Simulation summary

## CoVP2 [P63/mmc], (11-20) surface, 8.2 Å film
DFT (PBE) results
surface formation energy: 1.94 J/m2

## zinc-blende ZnS [F-43m], (110) surface, 5.7 Å film
PBEsol+D3 results
remark: doubtful: it includes the strain energy of another functional's geometry
surface formation energy: 0.80 J/m2

## ε-Ti2N [P42/mnm], (001) surface, 7.5 Å film
r2SCAN meta-GGA results
remark: doubtful: it includes the strain energy of another functional's geometry
surface formation energy: 2.94 J/m2

## monoclinic ordered CoGe₀.₅Si₀.₅ [P2₁], (0 0 1) surface, 17.9 Å film
DFT (PBEsol) results
surface formation energy: 2.22 J/m2

## trigonal ordered In₀.₅Ga₀.₅Sb [P3m1], (112̄0) surface, 6.7 Å film
PET-OMAD-S (machine-learned potential) results
surface formation energy: 0.41 J/m2

## YTaC2 [R-3m], (11-20) surface, 9.7 Å film
DFT-LDA results
surface formation energy: 2.79 J/m2

## monoclinic ordered Zr₀.₅Ti₀.₅O₂ [P2/c], (0 0 1) surface, 10.2 Å film
SevenNet-0+D3(BJ) (machine-learned potential) results
surface formation energy: 1.19 J/m2

## tetragonal AlNiCoTi [P4mm], (1 1 0) surface, 4.1 Å film
DFT (PBE) results
remark: doubtful: it includes the strain energy of another functional's geometry
surface formation energy: 1.77 J/m2

## Ni [Fm-3m], (110) surface, 3.7 Å film
DFT (PBEsol) results
remark: doubtful: it includes the strain energy of another functional's geometry
surface formation energy: 3.13 J/m2
lab value: Ni (Fm-3m): mean surface energy 1.9 J/m² (at high temperature, weighted wire creep)

## NiCuAl [Imm2], (100) surface, 6.9 Å film
DFT (PBE) results
surface formation energy: 1.84 J/m2

## monoclinic GaAlIn₃N₂As₃ [Cm], (0 1 0) surface, 3.9 Å film
PET-OMat-S+D3(BJ) (machine-learned potential) results
surface formation energy: 0.59 J/m2

## monoclinic Ga₂AlLi₃O₆ [C2/m], (1 0 0) surface, 4.2 Å film
PBE+D3(BJ) results
remark: doubtful: it includes the strain energy of another functional's geometry
surface formation energy: 2.61 J/m2

## AgPt3Au2 [C2], (100) surface, 9.3 Å film
EAM (force field) results
surface formation energy: 1.37 J/m2

## monoclinic ordered Hf₀.₅Zr₀.₅O₂ [Pc], (0 1 0) surface, 15.7 Å film
DFT (PBEsol) results
surface formation energy: 1.51 J/m2

## face-centered cubic Co, (0 0 1) surface, 15.8 Å film
DFT (PBE) results
surface formation energy: 2.53 J/m2
lab value: Co (Fm-3m): mean surface energy 1.95 J/m² (solid-vapour, near melting point)

## hexagonal NbTiN₂ [P6̄m2], (112̄0) surface, 4.4 Å film
DFT (PBEsol) results
surface formation energy: 2.92 J/m2

## hexagonal NbSiC₂ [P6₃mc], (101̄0) surface, 5.5 Å film
DFT (PBEsol) results
surface formation energy: 1.78 J/m2

## orthorhombic Mo₂WNb [Cmmm], (0 1 0) surface, 4.5 Å film
PET-OMat-S (machine-learned potential) results
surface formation energy: 2.65 J/m2

## cuprite Cu₂O, (1 1 1) surface, 10.0 Å film
PBEsol+D3(BJ) results
remark: doubtful: it includes the strain energy of another functional's geometry
surface formation energy: 1.33 J/m2

## orthorhombic MoTa [Cmmm], (1 0 0) surface, 8.0 Å film
DFT (PBEsol) results
surface formation energy: 3.49 J/m2

## rhombohedral AlBN₂ [R3m], (112̄0) surface, 7.2 Å film
DFT (PBE) results
surface formation energy: 1.08 J/m2

## tetragonal Fe₂As, (1 0 0) surface, 9.2 Å film
DFT (PBE) results
surface formation energy: 1.30 J/m2

## rock salt InP, (0 0 1) surface, 16.4 Å film
RPBE results
remark: doubtful: it includes the strain energy of another functional's geometry
surface formation energy: 0.24 J/m2
lab value: InP (F-43m): surface energy 0.86 J/m² (single crystal, (110) face, indentation bend fracture)

## scheelite HfGeO₄, (0 0 1) surface, 5.3 Å film
DFT (PBEsol) results
remark: doubtful: it includes the strain energy of another functional's geometry
surface formation energy: 1.13 J/m2

## TiTaRu2 [P4/mmm], (110) surface, 6.6 Å film
LDA (VWN) results
remark: doubtful: it includes the strain energy of another functional's geometry
surface formation energy: 2.75 J/m2

## orthorhombic Cu₂GeSe₃, (0 1 0) surface, 11.9 Å film
PET-OMat-S (machine-learned potential) results
surface formation energy: 0.25 J/m2

## rhombohedral Ti₂CN [R3̄m], (112̄0) surface, 8.9 Å film
DFT (PBEsol) results
remark: doubtful: it includes the strain energy of another functional's geometry
surface formation energy: 3.69 J/m2

## chalcopyrite CdGeP₂, (1 1 0) surface, 10.1 Å film
DFT (PBEsol) results
surface formation energy: 0.73 J/m2

## rock salt ZrN, (1 1 0) surface, 4.8 Å film
WC results
remark: doubtful: it includes the strain energy of another functional's geometry
surface formation energy: 2.97 J/m2

## GeSiCSn [P3m1], (11-20) surface, 7.5 Å film
DFT (PBE) results
surface formation energy: 0.77 J/m2

## monoclinic Ag₂ScLi₂ [C2/m], (1 1 0) surface, 10.4 Å film
DFT (PBEsol) results
surface formation energy: 1.03 J/m2

## tetragonal Al₂CuNi [P4/mmm], (1 1 0) surface, 4.1 Å film
PET-MAD-S 1.6 (machine-learned potential) results
surface formation energy: 1.46 J/m2